{"formula": "Sn-doped tetragonal Hf0.5Zr0.5O2 (P42/nmc) with 37.5% of the cation sites substituted", "case": "0 GPa, Sn12Hf10Zr10O64 quasirandom supercell, single configuration", "xc": "DFT-r2SCAN", "remark": "the same calculation in r2SCAN+rVV10 missed its lab check; the tetragonal cell is distorted, and is tetragonal only on average; the cell is held, and may deform if free; linear only in small fields", "mean strain-clamped static permittivity, electronic plus ionic": 46.3, "lowest principal static dielectric constant at constant strain": 15.8, "intermediate principal value of the clamped static dielectric tensor": 45.1, "largest principal low-frequency dielectric constant, clamped (fixed strain)": 78.0}
{"formula": "P42/nmc tetragonal Hf0.5Zr0.5O2 containing 3.12% yttrium and 3.12% tantalum on the metal sites", "case": "0 GPa, Hf15Zr15YTaO64 quasirandom supercell, single configuration", "xc": "r2SCAN+rVV10", "remark": "this method missed its lab check; functionals disagree widely", "mean strain-clamped static permittivity, electronic plus ionic": 92.1, "lowest principal static dielectric constant at constant strain": 18.3, "intermediate principal value of the clamped static dielectric tensor": 103.0, "largest principal low-frequency dielectric constant, clamped (fixed strain)": 155.1}
{"formula": "polar orthorhombic (Pca21) Hf0.75Zr0.25O2 with La on 12.5% of the cation sites and compensating vacancies on 3.12% of the O sites", "case": "0 GPa, Hf21Zr7La4O62 quasirandom supercell, single configuration", "xc": "DFT-r2SCAN", "mean strain-clamped static permittivity, electronic plus ionic": 27.2, "low-frequency dielectric constant along [100], the long axis, at constant strain": 23.9, "clamped static relative permittivity along b": 25.2, "static k value along the polar c axis at fixed strain": 32.4}
{"formula": "rutile (100) TiO2/SiO2 SL", "case": "5/1 periodicity in cation planes, lattice fixed at its zero-stress parameters, space group P2/m, directions as in ideal rutile, single domain at T = 0 K", "xc": "r2SCAN+rVV10 with PBEsol's Born charges and ε∞", "remark": "this method missed its lab check; undoped rutile TiO2 comes out much too soft", "mean static dielectric constant ε0": 104, "static permittivity ε⊥ perpendicular to the layers": 63.8, "εa(0)": 63.9, "b-axis static dielectric constant": 71.3, "static permittivity parallel to the c axis": 176}
{"formula": "ZrO2 in the tetragonal P42/nmc structure with Y replacing 18.8% of the cations, charge-balanced by vacancies on 4.69% of the O sites", "case": "0 GPa, Zr26Y6O61 quasirandom supercell, single configuration", "xc": "DFT-PBEsol", "remark": "the same calculation in r2SCAN+rVV10 missed its lab check; the tetragonal cell is distorted, and is tetragonal only on average; nearer to cubic than to tetragonal", "mean strain-clamped static permittivity, electronic plus ionic": 35.0, "lowest principal static dielectric constant at constant strain": 32.7, "intermediate principal value of the clamped static dielectric tensor": 35.3, "largest principal low-frequency dielectric constant, clamped (fixed strain)": 37.0}
{"formula": "aluminum-doped HfO2, monoclinic P21/c polymorph, 6.25% cation-site substitution, 1.56% of O sites vacant as compensation", "case": "on a (001) polar-phase template at 0% epitaxial strain, in its own energetically favored orientation, one Hf30Al2O63 quasirandom configuration", "xc": "DFT-PBEsol", "remark": "not checked against measurements", "mean strain-clamped static permittivity, electronic plus ionic": 18.0, "static εzz at fixed strain, z along the film normal, the long axis along z and the twofold axis normal to z": 15.3, "ε∞ (mean)": 4.87, "lowest principal static dielectric constant at constant strain": 15.0, "intermediate principal value of the clamped static dielectric tensor": 19.2, "largest principal low-frequency dielectric constant, clamped (fixed strain)": 19.7}
{"formula": "rutile TiO2 with 2 Al for Ti and 1 O vacancy in 12 formula units", "case": "one quasi-random cell, stress-free, space group P1, the ideal rutile cell's axes a ≤ b, single domain at 0 K and fixed strain", "xc": "DFT (LDA)", "remark": "the same calculation in r2SCAN+rVV10 missed its lab check; the cell is polar, so this may be a frozen ferroelectric's response; undoped rutile TiO2 comes out much too soft", "mean static dielectric constant ε0": 125, "εa(0)": 120, "b-axis static dielectric constant": 118, "static permittivity parallel to the c axis": 138}
{"formula": "rutile-structured TiO2 with 1 dysprosium substituted for titanium and 1 interstitially incorporated hydrogen per 8 formula units", "case": "lowest-energy configuration found, relaxed to zero stress, space group P1, ideal rutile axes with a ≤ b, single domain at 0 K and constant strain", "xc": "DFT-PBEsol", "remark": "the same calculation in r2SCAN+rVV10 missed its lab check; the cell is polar, so this may be a frozen ferroelectric's response; undoped rutile TiO2 comes out much too soft", "mean static dielectric constant ε0": 68.3, "εa(0)": 60.6, "b-axis static dielectric constant": 68.1, "static permittivity parallel to the c axis": 76.1}
{"formula": "monoclinic P21/c phase of HfO2 with 6.25 cat.% Sc, a compensating O-vacancy site fraction of 1.56% and an uncompensated one of 3.12%", "case": "0 GPa, Hf30Sc2O61 quasirandom supercell, single configuration", "xc": "r2SCAN+rVV10", "remark": "not checked against measurements", "mean strain-clamped static permittivity, electronic plus ionic": 17.4, "ε∞ (mean)": 4.94, "lowest principal static dielectric constant at constant strain": 14.6, "intermediate principal value of the clamped static dielectric tensor": 17.9, "largest principal low-frequency dielectric constant, clamped (fixed strain)": 19.6}
{"formula": "ferroelectric HfO2 (space group Pca2_1) doped with yttrium at 12.5% of the cation sites in clusters of neighboring atoms and compensated by vacancies at 3.12% of the oxygen sites", "case": "Hf28Y4O62 supercell, zero stress", "xc": "DFT-PBEsol", "mean strain-clamped static permittivity, electronic plus ionic": 26.0, "low-frequency dielectric constant along [100], the long axis, at constant strain": 21.7, "clamped static relative permittivity along b": 25.2, "static k value along the polar c axis at fixed strain": 31.1}
{"formula": "rutile-structured TiO2 with 2 indium substituted for titanium and 2 interstitially incorporated hydrogen per 8 formula units", "case": "lowest arrangement found, stress-free, space group Ima2, the ideal rutile cell's axes a ≤ b, single domain at 0 K and fixed strain", "xc": "DFT (LDA)", "remark": "the same calculation in r2SCAN+rVV10 missed its lab check; undoped rutile TiO2 comes out much too soft", "mean static dielectric constant ε0": 40.7, "εa(0)": 40.4, "b-axis static dielectric constant": 40.4, "static permittivity parallel to the c axis": 41.4}
{"formula": "Al,F-codoped t-HfO2 (P42/nmc) with 6.25% Al on the cation sublattice and 3.12% F on the anion sublattice", "case": "0 GPa, Hf30Al2O62F2 quasirandom supercell, single configuration", "xc": "DFT-PBEsol", "remark": "the same calculation in r2SCAN+rVV10 missed its lab check; the cell is held, and may deform if free; functionals disagree widely", "mean strain-clamped static permittivity, electronic plus ionic": 75.6, "lowest principal static dielectric constant at constant strain": 19.6, "intermediate principal value of the clamped static dielectric tensor": 80.4, "largest principal low-frequency dielectric constant, clamped (fixed strain)": 126.8}
{"formula": "tetragonal (P42/nmc) ZrO2 with Ca on 3.12% of the cation sites, compensating vacancies on 1.56% of the O sites and uncompensated vacancies on 3.12% of the O sites", "case": "stress-free, one quasi-random Zr31CaO61 cell", "xc": "DFT-HSE06", "remark": "the same calculation in r2SCAN+rVV10 missed its lab check", "mean strain-clamped static permittivity, electronic plus ionic": 51.6, "lowest principal static dielectric constant at constant strain": 20.2, "intermediate principal value of the clamped static dielectric tensor": 59.0, "largest principal low-frequency dielectric constant, clamped (fixed strain)": 75.4}
{"formula": "anatase cell of 8 TiO2 units with gadolinium replacing 1 of the titanium atoms and 1 H in the interstices", "case": "lowest-energy config. found, stress = 0, SG P1, ideal anatase axes, a ≤ b, single domain, const. strain, T = 0 K", "xc": "r2SCAN+rVV10 with PBEsol's Born charges and ε∞", "remark": "this method missed its lab check; the cell is polar, so this may be a frozen ferroelectric's response", "mean static dielectric constant ε0": 40.9, "εa(0)": 36.6, "b-axis static dielectric constant": 61.5, "static permittivity parallel to the c axis": 24.4}
{"formula": "Hf0.5Zr0.5O2 in the tetragonal P42/nmc structure with Sr replacing 3.12% of the cations, charge-balanced by vacancies on 1.56% of the O sites", "case": "on a (111) polar-phase template at +1% epitaxial strain, in its own energetically favored orientation, one Zr16Hf15SrO63 quasirandom configuration", "xc": "DFT (LDA)", "remark": "the same calculation in r2SCAN+rVV10 missed its lab check; the tetragonal cell is distorted, and is tetragonal only on average", "mean strain-clamped static permittivity, electronic plus ionic": 42.5, "static permittivity normal to the film at fixed strain, with its fourfold axis at about 55° to the film's normal": 34.1, "lowest principal static dielectric constant at constant strain": 21.7, "intermediate principal value of the clamped static dielectric tensor": 42.2, "largest principal low-frequency dielectric constant, clamped (fixed strain)": 63.5}
{"formula": "Pca2_1 ZrO2:Si with 3.12% Si on the cation sublattice and 1.56% uncompensated O vacancies on the O sublattice", "case": "0 GPa, Zr31SiO63 quasirandom supercell, single configuration", "xc": "DFT-HSE06", "remark": "not checked against measurements", "mean strain-clamped static permittivity, electronic plus ionic": 25.0, "ε∞ (mean)": 4.83, "low-frequency dielectric constant along [100], the long axis, at constant strain": 21.0, "clamped static relative permittivity along b": 27.4, "static k value along the polar c axis at fixed strain": 26.7}
{"formula": "polar orthorhombic (Pca21) Hf0.5Zr0.5O2 with Lu on 3.12% of the cation sites and Ta on 3.12% of the cation sites", "case": "0 GPa, Hf15Zr15LuTaO64 quasirandom supercell, single configuration", "xc": "DFT-r2SCAN", "mean strain-clamped static permittivity, electronic plus ionic": 23.8, "low-frequency dielectric constant along [100], the long axis, at constant strain": 20.7, "clamped static relative permittivity along b": 26.0, "static k value along the polar c axis at fixed strain": 24.7}
{"formula": "manganese-doped HfO2, monoclinic P21/c polymorph, 6.25% cation-site substitution, 3.12% of O sites vacant as compensation", "case": "0 GPa, Hf30Mn2O62 quasirandom supercell, single configuration", "xc": "DFT (LDA)", "mean strain-clamped static permittivity, electronic plus ionic": 17.1, "lowest principal static dielectric constant at constant strain": 14.7, "intermediate principal value of the clamped static dielectric tensor": 17.8, "largest principal low-frequency dielectric constant, clamped (fixed strain)": 18.8}
{"formula": "polar orthorhombic (Pca21) HfO2 with Co on 6.25% of the cation sites and compensating vacancies on 3.12% of the O sites", "case": "0 GPa, Hf30Co2O62 quasirandom supercell, single configuration", "xc": "r2SCAN+rVV10", "mean strain-clamped static permittivity, electronic plus ionic": 20.7, "low-frequency dielectric constant along [100], the long axis, at constant strain": 18.6, "clamped static relative permittivity along b": 21.5, "static k value along the polar c axis at fixed strain": 21.9}
{"formula": "polar orthorhombic (Pca21) ZrO2 with Y on 12.5% of the cation sites and compensating vacancies on 3.12% of the O sites, with the dopants filling adjacent cation planes in turn, normal to the polar phase's b axis", "case": "stress-free, Zr28Y4O62 cell", "xc": "DFT-HSE06", "remark": "the polar phase is strongly distorted", "mean strain-clamped static permittivity, electronic plus ionic": 26.8, "ε∞ (mean)": 4.52, "low-frequency dielectric constant along [100], the long axis, at constant strain": 21.9, "clamped static relative permittivity along b": 27.0, "static k value along the polar c axis at fixed strain": 31.6}
{"formula": "anatase TiO2 with 1 Mg for Ti and 2 interstitial H in 16 formula units", "case": "lowest arrangement found, stress-free, space group P1, the ideal anatase cell's axes a ≤ b, single domain at 0 K and fixed strain", "xc": "r2SCAN+rVV10 with PBEsol's Born charges and ε∞", "remark": "this method missed its lab check", "mean static dielectric constant ε0": 46.4, "εa(0)": 55.5, "b-axis static dielectric constant": 59.2, "static permittivity parallel to the c axis": 24.7}
{"formula": "rutile TiO2", "case": "monodomain C2/c phase under (111) epitaxial strain of +0.5%, referred to ideal rutile axes a ≤ b, fixed-strain response at 0 K", "xc": "r2SCAN+rVV10 with PBEsol's Born charges and ε∞", "remark": "this method missed its lab check; its symmetry isn't settled; undoped rutile TiO2 comes out much too soft", "mean static dielectric constant ε0": 363, "out-of-plane static κ": 353, "εa(0)": 284, "b-axis static dielectric constant": 284, "static permittivity parallel to the c axis": 520}
{"formula": "W-doped monoclinic HfO2 (P21/c) with 12.5% of cation sites doped and charge-compensating cation vacancies on 6.25% of cation sites", "case": "0 GPa, Hf26W4O64 quasirandom supercell, single configuration", "xc": "DFT (LDA)", "mean strain-clamped static permittivity, electronic plus ionic": 18.4, "lowest principal static dielectric constant at constant strain": 15.7, "intermediate principal value of the clamped static dielectric tensor": 18.5, "largest principal low-frequency dielectric constant, clamped (fixed strain)": 20.8}
{"formula": "tetragonal (P42/nmc) Hf0.5Zr0.5O2 with Lu on 6.25% of the cation sites and compensating vacancies on 1.56% of the O sites", "case": "clamped to the polar phase's (111) plane at 0% biaxial strain, in its own lowest orientation, one quasi-random Hf15Zr15Lu2O63 cell", "xc": "DFT (LDA)", "remark": "the same calculation in r2SCAN+rVV10 missed its lab check", "mean strain-clamped static permittivity, electronic plus ionic": 39.5, "static permittivity normal to the film at fixed strain, with its fourfold axis at about 55° to the film's normal": 37.8, "lowest principal static dielectric constant at constant strain": 21.6, "intermediate principal value of the clamped static dielectric tensor": 45.4, "largest principal low-frequency dielectric constant, clamped (fixed strain)": 51.5}
{"formula": "monoclinic (P21/c) Hf0.5Zr0.5O2 with Ca on 3.12% of the cation sites and compensating vacancies on 1.56% of the O sites", "case": "clamped to the polar phase's (001) plane at +2% biaxial strain, in its own lowest orientation, one quasi-random Zr16Hf15CaO63 cell", "xc": "DFT-PBEsol", "remark": "not checked against measurements", "mean strain-clamped static permittivity, electronic plus ionic": 19.1, "εzz(0) at fixed strain, z along the film normal, long and twofold axes perpendicular to z": 21.6, "ε∞ (mean)": 5.04, "lowest principal static dielectric constant at constant strain": 16.2, "intermediate principal value of the clamped static dielectric tensor": 19.6, "largest principal low-frequency dielectric constant, clamped (fixed strain)": 21.6}
{"formula": "polar orthorhombic (Pca21) Hf0.5Zr0.5O2 with Gd on 12.5% of the cation sites and Nb on 12.5% of the cation sites", "case": "0 GPa, Hf12Zr12Gd4Nb4O64 quasirandom supercell, single configuration", "xc": "DFT (LDA)", "mean strain-clamped static permittivity, electronic plus ionic": 25.4, "low-frequency dielectric constant along [100], the long axis, at constant strain": 22.1, "clamped static relative permittivity along b": 28.0, "static k value along the polar c axis at fixed strain": 26.1}
{"formula": "monoclinic (P21/c) HfO2 with Sr on 3.12% of the cation sites and compensating vacancies on 1.56% of the O sites", "case": "clamped to the polar phase's (111) plane at +1% biaxial strain, in its own lowest orientation, one quasi-random Hf31SrO63 cell", "xc": "DFT-PBEsol", "remark": "not checked against measurements", "mean strain-clamped static permittivity, electronic plus ionic": 19.3, "clamped out-of-plane static dielectric constant, long axis tilted ~55° and 2-fold axis ~55° from the film normal, the normal lying within the obtuse angle": 21.0, "ε∞ (mean)": 5.08, "lowest principal static dielectric constant at constant strain": 16.6, "intermediate principal value of the clamped static dielectric tensor": 20.0, "largest principal low-frequency dielectric constant, clamped (fixed strain)": 21.3}
{"formula": "barium-doped ZrO2, monoclinic P21/c polymorph, 3.12% cation-site substitution, 1.56% of O sites vacant as compensation", "case": "on a (001) polar-phase template at -2% epitaxial strain, in its own energetically favored orientation, one Zr31BaO63 quasirandom configuration", "xc": "DFT-r2SCAN", "remark": "not checked against measurements", "mean strain-clamped static permittivity, electronic plus ionic": 19.5, "static εzz at fixed strain, z along the film normal, the long axis along z and the twofold axis normal to z": 16.9, "ε∞ (mean)": 4.87, "lowest principal static dielectric constant at constant strain": 16.5, "intermediate principal value of the clamped static dielectric tensor": 20.9, "largest principal low-frequency dielectric constant, clamped (fixed strain)": 21.2}
{"formula": "tin-doped monoclinic HfO2, S.G. P21/c, 6.25% cation-site doping, 3.12% of O sites vacant and uncompensated", "case": "0 GPa, Hf30Sn2O62 quasirandom supercell, single configuration", "xc": "DFT-r2SCAN", "remark": "not checked against measurements", "mean strain-clamped static permittivity, electronic plus ionic": 18.6, "ε∞ (mean)": 4.74, "lowest principal static dielectric constant at constant strain": 15.9, "intermediate principal value of the clamped static dielectric tensor": 19.3, "largest principal low-frequency dielectric constant, clamped (fixed strain)": 20.7}
{"formula": "Ce-doped polar orthorhombic HfO2 (Pca2₁) with Ce on 12.5% of cation sites", "case": "(111) film, in-plane biaxial strain -2%, a single quasi-random Hf28Ce4O64 configuration", "xc": "DFT-PBEsol", "remark": "not checked against measurements", "mean strain-clamped static permittivity, electronic plus ionic": 24.3, "out-of-plane static dielectric constant at fixed strain": 25.7, "ε∞ (mean)": 5.51, "low-frequency dielectric constant along [100], the long axis, at constant strain": 21.2, "clamped static relative permittivity along b": 25.6, "static k value along the polar c axis at fixed strain": 26.0}
{"formula": "samarium-doped Hf0.5Zr0.5O2, monoclinic P21/c polymorph, 18.8% cation-site substitution, 4.69% of O sites vacant as compensation", "case": "0 GPa, Hf13Zr13Sm6O61 quasirandom supercell, single configuration", "xc": "DFT-PBEsol", "mean strain-clamped static permittivity, electronic plus ionic": 19.1, "lowest principal static dielectric constant at constant strain": 16.8, "intermediate principal value of the clamped static dielectric tensor": 19.7, "largest principal low-frequency dielectric constant, clamped (fixed strain)": 20.8}
{"formula": "Ge-doped tetragonal ZrO2 (P42/nmc) with 9.38% of the cation sites substituted", "case": "0 GPa, Zr29Ge3O64 quasirandom supercell, single configuration", "xc": "DFT (LDA)", "remark": "the same calculation in r2SCAN+rVV10 missed its lab check; the cell is held, and may deform if free", "mean strain-clamped static permittivity, electronic plus ionic": 30.7, "lowest principal static dielectric constant at constant strain": 27.3, "intermediate principal value of the clamped static dielectric tensor": 27.9, "largest principal low-frequency dielectric constant, clamped (fixed strain)": 37.0}